formula  symmetry  method  bulk modulus [GPa]
AgInGeTe4  I-4  GGA-PBEsol  26
Ti2TaAlC2  P6_3mc  GGA-PBEsol  187
Ti3S4Se2  Cm  rVV10  40
Zn6S2Te3Se  P1  SevenNet-l3i5+D3(BJ) (machine-learned potential)  62
RbInO2  R-3m  PBEsol+D3  96
NbPd  P4/mmm  DFT-LDA  231
Zn5S4Te  I-4  Stillinger-Weber (force field)  78
Mo2Rh3Ag3  Amm2  MACE-MPA-0 (machine-learned potential)  136